Computed values

Ba(VO)2(PO4)2 in P21/c; r²SCAN+U; formation energy: -2.74 eV/atom